Computed values

With the Boltzmann equation for a metal (on r2SCAN's electron-phonon coupling, with PBEsol's spin-orbit correction), we obtain for NbHfC2 [#166] an electron λ_mfp (300 K, r2SCAN, any SOC correction applied) of 5.1 nm, a phonon-limited electrical resistivity at 300 K of 21.56 micro-ohm cm, a r2SCAN square-wire resistivity ρ (w = 8 nm, T = 300 K, any SOC correction included) of 34.6 micro-ohm cm, a τ_Drude (300 K, r2SCAN, SOC-corrected where applicable) of 6.7 fs, a ratio of worst-direction to best-direction resistivity in r2SCAN, after any SOC correction of 1.14 and a phonon-limited resistivity at 300 K along the most conductive direction (r2SCAN, with any spin-orbit correction) of 19.77 micro-ohm cm.

With phonons alone in r2SCAN, at 300 K, we obtain for LaBa4O5 [#79] an electron λ_mfp (300 K, r2SCAN, any SOC correction applied) of 7.1 nm and a ρ_ph(300 K) from r2SCAN with any SOC correction of 49.33 micro-ohm cm.

With phonons alone in r2SCAN, at 300 K, we obtain for GaZn3Li4 [#115] an electron λ_mfp (300 K, r2SCAN, any SOC correction applied) of 12.8 nm and a phonon-limited electrical resistivity at 300 K of 8.72 micro-ohm cm.

With the Boltzmann equation for a metal (on r2SCAN's electron-phonon coupling, with PBEsol's spin-orbit correction), we obtain for Pd3Te2 [Cmcm] an electron λ_mfp (300 K, r2SCAN, any SOC correction applied) of 3.4 nm, a ρ_ph(300 K) from r2SCAN with any SOC correction of 44.97 micro-ohm cm, a r2SCAN square-wire resistivity ρ (w = 8 nm, T = 300 K, any SOC correction included) of 44.3 micro-ohm cm, a Drude scattering time τ at 300 K of 5.39 fs, a ratio of worst-direction to best-direction resistivity in r2SCAN, after any SOC correction of 2.37 and a phonon-limited resistivity at 300 K along the most conductive direction (r2SCAN, with any spin-orbit correction) of 34.30 micro-ohm cm.

With phonons alone in r2SCAN, at 300 K, we obtain for Sc4SeS4 [C2/m] an electron λ_mfp (300 K, r2SCAN, any SOC correction applied) of 4.6 nm and a phonon-limited electrical resistivity at 300 K of 45.87 micro-ohm cm.

Calculations on SrMg2Au4 [I4/mmm] with the Boltzmann equation for a metal (on r2SCAN's electron-phonon coupling, with PBEsol's spin-orbit correction) yield an electron λ_mfp (300 K, r2SCAN, any SOC correction applied) of 16.9 nm, a ρ_ph(300 K) from r2SCAN with any SOC correction of 13.03 micro-ohm cm, a r2SCAN square-wire resistivity ρ (w = 8 nm, T = 300 K, any SOC correction included) of 33.3 micro-ohm cm, a Drude scattering time τ at 300 K of 16.9 fs, a ratio of worst-direction to best-direction resistivity in r2SCAN, after any SOC correction of 1.50 and a phonon-limited resistivity at 300 K along the most conductive direction (r2SCAN, with any spin-orbit correction) of 11.58 micro-ohm cm.

With the Boltzmann equation for a metal (on r2SCAN's electron-phonon coupling, with PBEsol's spin-orbit correction), we obtain for SnPdMgLi [#216] an electron λ_mfp (300 K, r2SCAN, any SOC correction applied) of 14.8 nm, a ρ_ph(300 K) from r2SCAN with any SOC correction of 8.62 micro-ohm cm, a r2SCAN square-wire resistivity ρ (w = 8 nm, T = 300 K, any SOC correction included) of 21.6 micro-ohm cm, a Drude scattering time τ at 300 K of 13.6 fs, a ratio of worst-direction to best-direction resistivity in r2SCAN, after any SOC correction of 1.00 and a phonon-limited resistivity at 300 K along the most conductive direction (r2SCAN, with any spin-orbit correction) of 8.62 micro-ohm cm.

Calculations on TiP-type zirconium monophosphide with phonons alone in r2SCAN, at 300 K yield an electron λ_mfp (300 K, r2SCAN, any SOC correction applied) of 9.0 nm and a ρ_ph(300 K) from r2SCAN with any SOC correction of 29.14 micro-ohm cm.

Calculations on TiSc2N3 [#139] with phonons alone in r2SCAN, at 300 K yield an electron λ_mfp (300 K, r2SCAN, any SOC correction applied) of 8.4 nm and a phonon-limited electrical resistivity at 300 K of 18.56 micro-ohm cm.

Calculations on In4AgBa [#63] with phonons alone in r2SCAN, at 300 K yield an electron λ_mfp (300 K, r2SCAN, any SOC correction applied) of 6.2 nm and a ρ_ph(300 K) from r2SCAN with any SOC correction of 38.71 micro-ohm cm.

Calculations on CaCu5-type Cu5La [#191] with phonons alone in r2SCAN, at 300 K yield an electron λ_mfp (300 K, r2SCAN, any SOC correction applied) of 5.1 nm and a ρ_ph(300 K) from r2SCAN with any SOC correction of 23.15 micro-ohm cm.

With phonons alone in r2SCAN, at 300 K, we obtain for dibarium nitride [#166] an electron λ_mfp (300 K, r2SCAN, any SOC correction applied) of 7.8 nm and a ρ_ph(300 K) from r2SCAN with any SOC correction of 66.08 micro-ohm cm.